DFT results

BrI2Pt (C2/c), +2% (001) biaxial strain by MACE-MPA-0 (machine-learned potential) => elastic strain energy 0.864 meV atom⁻¹, average in-plane stress (tensile positive) 0.190 GPa
O1-NiO2 (P-3m1) by LDA => calculated minimum direct energy gap 0.940 eV
CoGe (P6/mmm) by PBEsol => V/N 13.4 A^3/atom
As3Ba2Co2PRh2 (C2), at a pressure of 4.5 GPa by r2SCAN => average DOS within approximately ±0.2 eV of the Fermi level 0.677 states/eV per atom
Ga6NiSr (P4/mmm) by MACE-MPA-0 (machine-learned potential) (remark: without LO-TO splitting) => highest-frequency Γ mode without LO–TO splitting 227 cm⁻¹
BiIrNiSbSr (P4/nmm) by SG4 => optical reflectivity at a wavelength of 589 nm 42.47 %, refractive index at a wavelength of 589 nm 2.381, extinction coefficient at 589 nm 2.263, refractive index at a wavelength of 193 nm 1.549, extinction coefficient at 193 nm 2.222
LaCoPtSi2 (P4/nmm), no spin by PBEsol => lattice constant a 4.147 Å, c-axis length 9.756 Å, crystal density 8.890 g/cm³, average nearest-neighbor distance ⟨d_NN⟩ 2.539 Å
C2CaCdO6 (R-3) by r2SCAN => crystal density 3.786 g/cm³, average nearest-neighbor distance ⟨d_NN⟩ 1.500 Å, lattice constant a 4.993 Å, c-axis length 16.61 Å, average distance from the Cd site to its 6 nearest neighbors 2.312 Å
NbS3Sr (Pm-3m) by HSE06 (remark: doubtful: it includes the strain energy of another functional's geometry) => heat of formation -1.45 eV per atom
Cl6GaTl (C2) by r2SCAN => electron effective mass 0.96 mₑ
Au2In4Sb (I4mm) by OFR2 (remark: doubtful: it includes the strain energy of another functional's geometry) => heat of formation -0.02 eV per atom
C3H5N9 (P-1) by r2SCAN => reciprocal of the direction-averaged inverse hole effective mass 5.526 mₑ
CrMo2N4Nb (P-3m1) by PBEsol (remark: without LO-TO splitting) => highest-frequency Γ mode without LO–TO splitting 617 cm⁻¹
PdPtSi (Pnma) by PET-OMAD-S (machine-learned potential) (remark: without LO-TO splitting) => highest-frequency Γ mode without LO–TO splitting 446 cm⁻¹
Au3AgIn3Sb2 (C222) by r2SCAN => average DOS within approximately ±0.4 eV of the Fermi level 0.327 states/eV per atom, E − E(I-4m2 ordering) 2.484 meV atom⁻¹
C5GeSi4Sn2 (Pmm2), at a pressure of 15 GPa by HSE06 => V/N 12.3 A^3/atom
S8SnTiV2 (P2/m) by r2SCAN+D3(BJ) => bulk modulus 40 GPa
Hf12Te3S (P1), +3.6% biaxial strain in the (001) plane by HSE06 => calculated E_gap 0.00 eV
CeN (Fm-3m), +1% (111) biaxial strain, out-of-plane dimension fixed by PBEsol => average DOS within approximately ±0.2 eV of the Fermi level 1.303 states/eV per atom, avg. Fermi velocity v_F 2.198 10⁵ m/s, elastic strain energy 3.383 meV atom⁻¹, average in-plane stress (tensile positive) 3.684 GPa
GeSn2Te6 (P-3m1) by rev-vdW-DF2 => V/N 30.2 A^3/atom
NiSc3 (Cmcm), -4.5% (001) biaxial strain, out-of-plane dimension fixed by BLYP => average DOS within approximately ±0.2 eV of the Fermi level 1.307 states/eV per atom
Cu3Li4 (I4/mmm) by r2SCAN => V/N 14.0 A^3/atom
BeCuGaSe3 (Cc), +0.5% (001) biaxial strain by r2SCAN => elastic strain energy 0.472 meV atom⁻¹, average in-plane stress (tensile positive) 0.789 GPa
Ni5V (Cmmm), -1.5% uniaxial strain parallel to [001] by PBEsol => calculated E_gap 0.00 eV
BiIn2Te4Y (P2/m) by PBEsol => V/N 32.3 A^3/atom
HgS2Te3Zn4 (Cm), -1.5% (001) biaxial strain by CHGNet 0.3.0+D3(BJ) (machine-learned potential) => elastic strain energy 0.783 meV atom⁻¹, average in-plane stress (tensile positive) -0.333 GPa
fcc Ta by r2SCAN (remark: doubtful: the cell is unstable against strain in DFT) => C11 134.2 GPa, C12 232.2 GPa, C44 83.14 GPa
GaPtV6 (Pm-3) by r2SCAN => V/N 13.6 A^3/atom
FeRu3Si5W (P4mm) by vdW-DF-cx => average DOS within approximately ±0.2 eV of the Fermi level 0.456 states/eV per atom
BGa2Mn2Y2 (C2/m), -0.5% (100) biaxial strain by PBEsol => V/N 16.1 A^3/atom
Br2IRb (R-3m) by MS1 => V/N 56.5 A^3/atom
Cr2N4Ti3 (C2/m), at a pressure of 4 GPa by HSE06 => V/N 9.4 A^3/atom